Simulation summary

HSE06 predicts that Nb2NiBi (space group P21/m) has a compression modulus of 150 GPa.
PBEsol predicts that monoclinic LiCd2GaSe3S (space group Cc) has a reciprocal of the direction-averaged inverse hole effective mass of 0.347 m0 and an energy relative to the Cm ordering with 67% unlike pairs of 36.39 meV atom⁻¹.
PBEsol gives rhombohedral ZnGa2GeO6 (space group R3) a density of 6.319 g/cm3, a mean nearest-neighbour distance of 1.917 Å, a unit-cell edge length a of 5.015 Å, a lattice parameter c of 13.52 Å and an average distance from the Ga site to its 6 nearest neighbors of 2.007 Å.
PET-OMat-S (machine-learned potential) predicts that monoclinic calcium rhodium zinc oxide Ca2RhZnO6 (space group C2/m) has a G_VRH of 38.86 GPa, a Hill-averaged Young's modulus of 105.8 GPa, a Poisson's ratio from the Hill-averaged bulk and shear moduli of 0.361, a polycrystalline longitudinal sound velocity of 6.107 km s⁻¹, an isotropic aggregate V_S of 2.847 km s⁻¹ and a Θ_D (elastic) of 417.7 K.
PBEsol gives monoclinic lead molybdenum oxide Pb3MoO6 (space group C2/m) a strong-absorption edge at α = 10 × 10⁴ cm⁻¹ of 1.930 eV, a reflectivity R(λ = 589 nm) of 36.43 %, an index of refraction at 589 nm of 3.858, an Im(ñ) at 589 nm of 0.822, an index of refraction at 193 nm of 1.998 and an Im(ñ) at 193 nm of 1.455.
PET-OMat-S (machine-learned potential) predicts that monoclinic Au4Hf2Se5S (space group Pm) (remark: without LO-TO splitting) has a highest phonon wavenumber at q = 0 (without LO–TO splitting) of 312 cm^-1.
rVV10 gives orthorhombic titanium boride TiB (space group Pnma) (biaxially strained by +1.2% in the (010) plane) an electronic density of states near the Fermi level (within about 0.2 eV) of 0.528 states/eV per atom, a strain-induced change in total energy of 4.671 meV atom⁻¹ and an average in-plane stress (tensile positive) of 5.699 GPa.
HSE06 gives tetragonal Pb4SnS3Se2 (space group I4/mmm) a computed E_gap of 0.48 eV.
HSE06+BSE predicts that wurtzite BeO (space group P63mc) (-3.6% uniaxial strain along [1-100]) has an exciton binding energy (lowest direct state) of 0.654 eV, a spectral position of the lowest-energy bright exciton of 9.033 eV and a refractive index at λ = 589 nm from the Bethe–Salpeter equation of 1.790. Measurements on unstrained BeO (wurtzite, P63mc) find an exciton binding energy of 175 meV, or 0.175 eV and a refractive index of 1.73 (at 589 nm, 293 K).
PBEsol predicts that ZnTiO3 (space group Pnma) has a strong-absorption edge at α = 10 × 10⁴ cm⁻¹ of 2.586 eV, a reflectivity R(λ = 589 nm) of 26.48 %, an index of refraction at 589 nm of 3.120, an Im(ñ) at 589 nm of 0.000, an index of refraction at 193 nm of 2.050 and an Im(ñ) at 193 nm of 1.246.
PBEsol predicts that orthorhombic U2O2Cl5 (space group Cmmm) has a heat of formation of -2.20 eV/atom. Experiment gives U2O2Cl5 (phase not stated) a formation enthalpy of -2197.4 kJ/mol (single crystal, 298 K).
PBEsol predicts that tetragonal Nb-Sn compound Nb7Sn (space group I4/mmm) has a heat of formation of -0.05 eV/atom.
PET-OMat-S (machine-learned potential) gives trigonal PbTeWO6 (space group P3) a lowest ω_opt(Γ) (< 0 if imaginary) of 69.09 cm^-1.
SCAN predicts that trigonal lead cadmium sulfide PbCd5S6 (space group P3m1) (remark: doubtful: it includes the strain energy of another functional's geometry) has a heat of formation of -0.70 eV/atom.
PET-OMat-S (machine-learned potential) predicts that orthorhombic scandium zinc sulfide Sc2ZnS (space group Cmcm) has a compression modulus of 85 GPa.
LDA gives tetragonal Mg-Ru-Cu compound Mg4RuCu3 (space group P4/mmm) an electronic density of states near the Fermi level (within about 0.2 eV) of 0.577 states/eV per atom.
MACE-MPA-0 (machine-learned potential) predicts that Zn5CdGeO8 (space group Immm) (remark: without LO-TO splitting) has a highest phonon wavenumber at q = 0 (without LO–TO splitting) of 557 cm^-1.
rev-vdW-DF2 predicts that trigonal GaAl5N5Sb (space group P3m1) (biaxially strained by +2.25% in the (0001) plane) has an electronic density of states near the Fermi level (within about 0.4 eV) of 0.108 states/eV per atom, a strain-induced change in total energy of 13.69 meV atom⁻¹ and an average in-plane stress (tensile positive) of 7.159 GPa.
r2SCAN gives monoclinic Ba6SSe3Te2 (space group C2/m) (ε_biax = -2.4% in the (100) plane, all other strains zero) a strain-induced change in total energy of 15.21 meV atom⁻¹ and an average in-plane stress (tensile positive) of -2.720 GPa.
r2SCAN gives tetragonal Pd6SbTe2 (space group I4mm) (under 7.5 GPa pressure) an electronic density of states near the Fermi level (within about 0.2 eV) of 0.514 states/eV per atom.
PBEsol predicts that rhombohedral Nb-Fe-Ni compound Nb2Fe3Ni (space group R-3m) (120° spin configuration) has a net spin moment of 0.00 μ_B/atom.
mTASK predicts that triclinic CsPbInBr5Cl (space group P1) (under 3 GPa pressure) has a computed E_gap of 3.80 eV.
HISS gives trigonal Sn-Au-In-Bi compound SnAu2InBi (space group P3m1) an average volume per atom of 28.0 A^3/atom.
r2SCAN gives rhombohedral lead manganese telluride Pb2MnTe4 (space group R-3m) an electronic density of states near the Fermi level (within about 0.2 eV) of 0.471 states/eV per atom, a degree of spin polarisation around E_F of 51.64 % and a largest local magnetic moment (spin contribution) of 4.050 μB.
GLLB-SC gives wurtzite CdTe an electron effective mass of 0.08 m0. In the lab, CdTe (phase not stated) shows an electron mass of 0.096 m_e (conduction band minimum at k=0).
r2SCAN predicts that a sheet of CrOCl (-1% uniaxial strain in its plane, at right angles to a shortest lattice vector) has a net spin moment of 1.00 μ_B/atom.
MEAM (force field) gives tetragonal Mn-Fe-Co-Ni compound MnFeCo3Ni3 (space group P4mm) (biaxially strained by +2.4% in the (001) plane) a strain-induced change in total energy of 9.444 meV atom⁻¹ and an average in-plane stress (tensile positive) of 5.404 GPa.
MACE-MPA-0+D3(BJ) (machine-learned potential) gives Pb2Y2ZnW2O12 (space group R-3) an elastic stiffness c44 of 54.38 GPa, a Poisson's ratio from the Hill-averaged bulk and shear moduli of 0.322, a polycrystalline longitudinal sound velocity of 4.848 km s⁻¹, an isotropic aggregate V_S of 2.486 km s⁻¹ and a Θ_D (elastic) of 353.8 K.
r2SCAN predicts that cubic Hf-Zr-Al compound HfZrAl4 (space group F-43m) has a reflectivity R(λ = 589 nm) of 59.20 %, an index of refraction at 589 nm of 4.213, an Im(ñ) at 589 nm of 3.759, an index of refraction at 193 nm of 1.306 and an Im(ñ) at 193 nm of 2.539.
PBEsol predicts that rhombohedral aluminum telluride Al3Te2 (space group R-3m) has an average volume per atom of 23.6 A^3/atom.
HSE06 gives Cu4GeSb3 (space group Pm-3m) a heat of formation of 0.22 eV/atom.
GW (G0W0 from r2SCAN) gives rhombohedral NaLiGeTeO6 (space group R3) (ε_biax = +2% in the (0001) plane, all other strains zero) a computed E_gap of 5.75 eV.